Computed values

formula	case	functional	remark	result
low-density amorphous structure of InGaZnO4 at 5.53 grams per cubic centimetre	O atom (bonded to 1 In, 1 Ga and 1 Zn; 3.76 Å from the defect) at interstitial H (charge -1; as H on metal; nearest metals In at 1.8 Å, In at 2.3 Å, Ga at 3.2 Å, Zn at 3.5 Å and Ga at 3.5 Å)	LAK on r2SCAN geometries	such values missed their lab check; a learned potential made the glass; usually not the lowest form at this charge	quadrupole coupling C_Q of ¹⁷O 5.24 MHz
amorphous 1:4:1 indium-gallium-zinc oxide	O atom (neighbours Ga at 1.93 Å (which has 4 O), Zn at 1.97 Å (4 O), In at 2.24 Å (5 O), In at 2.25 Å (4 O); 2.79 Å from the defect) at an O vacancy (charge 0; the missing O was bonded to 1 In and 2 Ga; nearest metals In at 1.1 Å, Ga at 1.5 Å, Ga at 3.2 Å, Ga at 3.3 Å and Ga at 3.4 Å)	DFT (r2SCAN)	such values missed their lab check; a learned potential made the glass; includes a lasting rearrangement of the glass	quadrupole coupling C_Q of ¹⁷O -3.27 MHz; field-gradient asymmetry η 0.79